First-principles data

With HSE06, we obtain for CoNi8CuSn2 (P3m1) (remark: doubtful: the cell isn't fully relaxed) a total magnetic moment per atom of 0.56 μB/atom.